formula; case; method; remark; isotropic B-11 hyperfine coupling of the atom with the most spin (charge state -1) [MHz]
C dangling bond (backed by three Si, a C adatom over a second-layer C) with B in place of the C near the interface of SiO2 on the polar faces of 4H-SiC; 0.4 Å into the amorphous SiO2 from interface 1, the Si face (0001) of 4H-SiC against SiO2; HSE06 hybrid DFT; "one site in one model; this method missed its lab check"; 401.1